DFT results

Crystal	System	Theory	Remark	Result
gas-phase reaction Al(N(CH3)2)2(Me-amd) → AlH(N(CH3)2)(Me-amd) + CH3NCH2	Me-amd: N,N'-dimethylacetamidinate	transition-state theory on ωB97M(2)//PBE0-D3(BJ) with Lindemann falloff	the same calculation in ωB97M-V missed its lab check on main-group rates	log10 of the rate constant in s⁻¹ (300 °C, in 100 Pa of N2) -7.0
diamond (carbon)	point defect F_C, lowest-energy configuration for each charge state	DD-r2SCAN	-	relaxation volume (charge 0) 7.0 Å³; slope of the formation energy with tensile biaxial strain in the (001) plane (charge 0) -365 meV/%; slope of the formation energy with tensile strain under uniaxial stress along [110] (charge 0, minimum over orientations) -211 meV/%; slope of the formation energy with tensile strain under uniaxial stress along [110] (charge 0, maximum over orientations) -150 meV/%
interstitial O at the asymmetric 35.4° grain boundary (1 -4 1)/(-11 -4 5) (Σ27) in bcc W	site ranked 1 of 88 from the most stable by a learned potential, 0.78 solute atoms per nm²	LAK + Landauer transport	the same calculation in r2SCAN missed its lab check on pure metals' clean boundaries	specific resistance added to the clean boundary's 0.088 fΩ m²; specific resistance 1.74 fΩ m²; mean electron reflection probability (incident from the (1 -4 1) grain) 57.5 %; mean electron reflection probability (incident from the (-11 -4 5) grain) 55.8 %; Landauer conductance per area 0.3248 ×10¹⁵ S/m²
solid Ru(C9H12)(C10H8) (C9H12 has SMILES C1=CC2CC=CC(C1)C2, C10H8 has SMILES c1ccc2ccccc2c1)	molecular solid crystallizing in P-1, primitive cell containing 2 formula units	r2SCAN-D4//rev-vdW-DF2	the same calculation in rev-vdW-DF2 missed its lab check on differences between like compounds; melting and decomposition are ignored; this method overstates metal-organics' vapor pressures, on average over tenfold	log10 of the vapor pressure in Pa (25 °C) -2.4; log10 of the vapor pressure in Pa (100 °C) 1.3; log10 of the vapor pressure in Pa (150 °C) 3.1; log10 of the vapor pressure in Pa (200 °C) 4.4; sublimation temperature at a vapor pressure of 1 Torr 395 K
ion-pair production in the gas phase (e + CF3Br → CF3⁺ + Br⁻ + e)	-	ωB97M-V//ωB97X-D3(BJ)	not checked against measurements	thermochemical threshold energy at 0 K 8.66 eV
added Fe atom in a-SiO2	charge q = +1, average of all cells	DD-PBE0 on r2SCAN geometries	the same calculation in r2SCAN missed its lab check; a learned potential made the glass; an electronic state is unsure	barrier to migrate 10 Å from its lowest site 0.64 eV
bare Mo(110)	C atom (bonded to H and 2 C, and to 3 Mo of the surface; one of 2 alike) of intact adsorbed (benzene)(1,3-cyclohexadiene)ruthenium, coverage 0.89 per nm²	r2SCAN+rVV10	partly dissociated, with a bond stretched by over 18%	bond length C-H 1.12 Å; shortest bond length C-C 1.48 Å; longest bond length C-C 1.51 Å; shortest bond length C-Mo (to the surface) 2.46 Å; longest bond length C-Mo (to the surface) 2.50 Å; height above the adsorbate-free surface's top heavy atom 1.9 Å
gas-phase reaction Si2H6 → SiH2(SiH3) + H	-	PBE0-D3(BJ)	-	Si-H distance to the leaving ligand in the reactant 1.487 Å; total Wiberg-Mayer bond order to the leaving ligand 0.97; relaxed force constant of the bond that breaks 280 N/m; electronic dissociation energy to unrelaxed fragments 373 kJ/mol